Computed values

PBEsol on r2SCAN geometries predicts that Ge migration by the vacancy mechanism in ScAl (Pm-3m) (on Al's site, paired with a vacancy of Al, rich limits set by the pure elements or spontaneous vacancies, ignoring other compounds) (remark: the same calculation in r2SCAN missed its lab check; the whole cell distorts, so it may depend on the cell's size; an upper bound; diffusion in real samples may be far faster) has a Q with thermal equilibrium vacancies (Sc-rich limit) of 2.93 eV and a Q with thermal equilibrium vacancies (Al-rich limit) of 3.87 eV.
optB86b-vdW on r2SCAN geometries gives vacancy-mediated Pt diffusion in TaN (tantalum mononitride) (P-6m2) (at a N lattice site with a paired N vacancy, rich limits bounded by the pure elements or by spontaneously forming vacancies, no competing compounds included) (remark: the same calculation in r2SCAN missed its lab check; an upper bound; diffusion in real samples may be far faster) a Q with thermal equilibrium vacancies (Ta-rich limit) of 5.46 eV and a Q with thermal equilibrium vacancies (N-rich limit) of 8.13 eV.
RPBE on r2SCAN geometries gives Mn migration by the vacancy mechanism in OsAl (Pm-3m) (on Al's site, paired with a vacancy of Al, rich limits set by the pure elements or spontaneous vacancies, ignoring other compounds) (remark: the same calculation in r2SCAN missed its lab check; diffusion in real samples may be far faster) a Q with thermal equilibrium vacancies (Os-rich limit) of 6.59 eV and a Q with thermal equilibrium vacancies (Al-rich limit) of 7.31 eV.
RPBE on r2SCAN geometries gives vacancy-mediated La diffusion in Ni3Si (trinickel silicide) (Pm-3m) (at a Ni lattice site with a paired Ni vacancy, rich limits bounded by the pure elements or by spontaneously forming vacancies, no competing compounds included) (remark: the same calculation in r2SCAN missed its lab check; an upper bound; diffusion in real samples may be far faster) a Q with thermal equilibrium vacancies (Ni-rich limit) of 1.72 eV and a Q with thermal equilibrium vacancies (Si-rich limit) of 1.15 eV.
RPBE on r2SCAN geometries gives Ag migration by the vacancy mechanism in NbN (P-6m2) (on N's site, paired with a vacancy of N, rich limits set by the pure elements or spontaneous vacancies, ignoring other compounds) (remark: the same calculation in r2SCAN missed its lab check; an upper bound; diffusion in real samples may be far faster) a Q with thermal equilibrium vacancies (Nb-rich limit) of 3.82 eV and a Q with thermal equilibrium vacancies (N-rich limit) of 5.73 eV.
r²SCAN predicts that V migration by the vacancy mechanism in IrSi (Pnma) (on Ir's site, paired with a vacancy of Ir, axes b < a < c, rich limits set by the pure elements or spontaneous vacancies, ignoring other compounds) (remark: this method missed its lab check; an upper bound; diffusion in real samples may be far faster) has a Q with thermal equilibrium vacancies (Ir-rich limit) of 4.89 eV and a Q with thermal equilibrium vacancies (Si-rich limit) of 3.43 eV.
optB86b-vdW on r2SCAN geometries predicts that vacancy-mediated W diffusion in RhAl (rhodium aluminide) (Pm-3m) (at a Rh lattice site with a paired Rh vacancy, rich limits bounded by the pure elements or by spontaneously forming vacancies, no competing compounds included) (remark: the same calculation in r2SCAN missed its lab check; diffusion in real samples may be far faster) has a Q with thermal equilibrium vacancies (Rh-rich limit) of 5.35 eV and a Q with thermal equilibrium vacancies (Al-rich limit) of 3.62 eV.
r²SCAN gives vacancy-mediated Ti diffusion in Ru2Al3 (I4/mmm) (at a Ru lattice site with a paired Ru vacancy, rich limits bounded by the pure elements or by spontaneously forming vacancies, no competing compounds included) (remark: this method missed its lab check; a structure wasn't relaxed in its final electronic state; an upper bound; diffusion in real samples may be far faster) a Q with thermal equilibrium vacancies (Ru-rich limit) of 5.74 eV and a Q with thermal equilibrium vacancies (Al-rich limit) of 3.83 eV.